{"formula": "FeMoO4", "sg": "C2", "xc": "r2SCAN+U", "nearest neighbours (Mo–O) [Å]": 1.73, "nearest neighbours (Fe–O) [Å]": 2.02}
{"formula": "Cu6PaO8Cl", "sg": "#225", "xc": "DFT (r2SCAN)", "nearest neighbours (Cu–O) [Å]": 1.94, "nearest neighbours (Pa–O) [Å]": 2.29, "nearest neighbours (Cu–Cl) [Å]": 3.29}
{"formula": "Sc3PdPt2", "sg": "P4/mmm", "xc": "DFT (r2SCAN)", "nearest neighbours (Sc–Pt) [Å]": 2.83, "nearest neighbours (Sc–Pd) [Å]": 2.86}
{"formula": "Ba5(BO3)3F", "sg": "#62", "xc": "DFT (r2SCAN)", "nearest neighbours (B–O) [Å]": 1.38, "nearest neighbours (Ba–F) [Å]": 2.62, "nearest neighbours (Ba–O) [Å]": 2.62}
{"formula": "YScAgAu", "sg": "#216", "xc": "DFT (r2SCAN)", "nearest neighbours (Sc–Ag) [Å]": 3.04, "nearest neighbours (Y–Ag) [Å]": 3.04, "nearest neighbours (Y–Au) [Å]": 3.04}
{"formula": "Mn3Cr2V(PO4)6", "sg": "P1", "xc": "r2SCAN+U", "nearest neighbours (P–O) [Å]": 1.49, "nearest neighbours (V–O) [Å]": 1.82, "nearest neighbours (Mn–O) [Å]": 1.86, "nearest neighbours (Cr–O) [Å]": 1.97}
{"formula": "TlCu2OsCl8", "sg": "#2", "xc": "r2SCAN+rVV10", "nearest neighbours (Cu–Cl) [Å]": 2.24, "nearest neighbours (Os–Cl) [Å]": 2.29, "nearest neighbours (Tl–Cl) [Å]": 3.13}
{"formula": "ScPaTe4", "sg": "P2/m", "xc": "r2SCAN+rVV10", "nearest neighbours (Sc–Te) [Å]": 2.94, "nearest neighbours (Pa–Te) [Å]": 2.96}
{"formula": "In4HfTe4", "sg": "#148", "xc": "r2SCAN+rVV10", "nearest neighbours (Hf–Te) [Å]": 2.86, "nearest neighbours (In–Te) [Å]": 3.09}
{"formula": "BeIBr", "sg": "#46", "xc": "r2SCAN+rVV10", "nearest neighbours (Be–Br) [Å]": 2.19, "nearest neighbours (Be–I) [Å]": 2.42}
{"formula": "Rb3V3O8", "sg": "P-3m1", "xc": "r2SCAN+U", "nearest neighbours (V–O) [Å]": 1.65, "nearest neighbours (Rb–O) [Å]": 2.75}
{"formula": "SrAcCoO4", "sg": "Ama2", "xc": "r2SCAN+U", "nearest neighbours (Co–O) [Å]": 1.93, "nearest neighbours (Ac–O) [Å]": 2.51, "nearest neighbours (Sr–O) [Å]": 2.52}
{"formula": "CsMgMnBr5", "sg": "C2/c", "xc": "r2SCAN+U+rVV10", "nearest neighbours (Mn–Br) [Å]": 2.51, "nearest neighbours (Mg–Br) [Å]": 2.56, "nearest neighbours (Cs–Br) [Å]": 3.46}
{"formula": "C13H10BrClN2PdS", "sg": "#2", "xc": "r2SCAN+rVV10", "nearest neighbours (N–Pd) [Å]": 1.98, "nearest neighbours (Pd–Br) [Å]": 2.43}
{"formula": "CaAgP", "sg": "#62", "xc": "DFT (r2SCAN)", "nearest neighbours (Ag–P) [Å]": 2.66, "nearest neighbours (Ca–P) [Å]": 2.93}
{"formula": "Li3Mn2TaS6", "sg": "#12", "xc": "DFT (r2SCAN)", "nearest neighbours (Ta–S) [Å]": 2.46, "nearest neighbours (Mn–S) [Å]": 2.56, "nearest neighbours (Li–S) [Å]": 2.58}
{"formula": "C18H16O5S", "sg": "P-1", "xc": "r2SCAN+rVV10", "nearest neighbours (C–H) [Å]": 1.08, "nearest neighbours (C–O) [Å]": 1.21, "nearest neighbours (C–C) [Å]": 1.38, "nearest neighbours (O–S) [Å]": 1.50}
{"formula": "Sr2Rh2Ga", "sg": "Immm", "xc": "DFT (r2SCAN)", "nearest neighbours (Rh–Ga) [Å]": 2.50, "nearest neighbours (Sr–Rh) [Å]": 3.14}
{"formula": "TlCeTeS", "sg": "R3m", "xc": "r2SCAN+rVV10", "nearest neighbours (Ce–S) [Å]": 2.85, "nearest neighbours (Ce–Te) [Å]": 3.21, "nearest neighbours (Tl–Te) [Å]": 3.33}
{"formula": "Ni2HfAl", "sg": "#194", "xc": "DFT (r2SCAN)", "nearest neighbours (Ni–Al) [Å]": 2.43, "nearest neighbours (Ni–Hf) [Å]": 2.67}
{"formula": "Ba2MgGa4Ge3", "sg": "P-4m2", "xc": "DFT (r2SCAN)", "nearest neighbours (Ga–Ge) [Å]": 2.60, "nearest neighbours (Mg–Ga) [Å]": 2.75, "nearest neighbours (Ba–Ga) [Å]": 3.50}
{"formula": "MoNi4Pt3", "sg": "#139", "xc": "DFT (r2SCAN)", "nearest neighbours (Mo–Ni) [Å]": 2.57, "nearest neighbours (Ni–Pt) [Å]": 2.57}
{"formula": "Ca3Ag9Al2", "sg": "#71", "xc": "DFT (r2SCAN)", "nearest neighbours (Ag–Al) [Å]": 2.69, "nearest neighbours (Ag–Ag) [Å]": 2.71, "nearest neighbours (Ca–Ag) [Å]": 3.17}
{"formula": "FeNi9Zn2", "sg": "#123", "xc": "DFT (r2SCAN)", "nearest neighbours (Fe–Ni) [Å]": 2.47, "nearest neighbours (Ni–Ni) [Å]": 2.47, "nearest neighbours (Ni–Zn) [Å]": 2.49}
{"formula": "Cs2AcBiSe4", "sg": "#10", "xc": "r2SCAN+rVV10", "nearest neighbours (Bi–Se) [Å]": 2.99, "nearest neighbours (Ac–Se) [Å]": 3.10, "nearest neighbours (Cs–Se) [Å]": 3.56}
{"formula": "Sc2Ir2O7", "sg": "#227", "xc": "DFT (r2SCAN)", "nearest neighbours (Ir–O) [Å]": 1.98, "nearest neighbours (Sc–O) [Å]": 2.13}
{"formula": "BaPd2Sb2", "sg": "#139", "xc": "r2SCAN+rVV10", "nearest neighbours (Pd–Sb) [Å]": 2.68, "nearest neighbours (Ba–Pd) [Å]": 3.63}
{"formula": "K2Tl2S3", "sg": "C2/m", "xc": "r2SCAN+rVV10", "nearest neighbours (Tl–S) [Å]": 2.66, "nearest neighbours (K–S) [Å]": 3.14}
{"formula": "Zr2Co5GaB2", "sg": "P4/mbm", "xc": "DFT (r2SCAN)", "nearest neighbours (Co–B) [Å]": 2.09, "nearest neighbours (Zr–B) [Å]": 2.52, "nearest neighbours (Co–Ga) [Å]": 2.54}
{"formula": "Sc3Au2Al3", "sg": "P-62m", "xc": "DFT (r2SCAN)", "nearest neighbours (Sc–Au) [Å]": 2.78, "nearest neighbours (Au–Al) [Å]": 2.84}
{"formula": "Sr2Ni2In", "sg": "Immm", "xc": "DFT (r2SCAN)", "nearest neighbours (Ni–Ni) [Å]": 2.42, "nearest neighbours (Ni–In) [Å]": 2.70, "nearest neighbours (Sr–Ni) [Å]": 3.12}
{"formula": "(H3O)ClO4", "sg": "#14", "xc": "r2SCAN+rVV10", "nearest neighbours (H–O) [Å]": 1.00, "nearest neighbours (Cl–O) [Å]": 1.43}